Computed values

[HSE06-D3(BJ)//r2SCAN+rVV10] In0.5Ga0.5P(001)-(2×2), H-covered, reaction AsH3(g) + H* → AsH2* + H2(g) (exchange with a surface group; the molecule's H atom bonds to the surface group's H atom, and the rest of the molecule stays on the surface) at a surface P atom, 1 H/dimer, cell area 1.28 nm² (remark: not checked against measurements; one random arrangement of the alloy): surface reaction barrier from the adsorbed reactant, E_act = 1.48 eV, ETS relative to separated reactants = 1.01 eV, reverse barrier from the adsorbed products = 0.74 eV, overall kinetic barrier for reaction and desorption (largest cumulative climb between any state and a later one) = 1.48 eV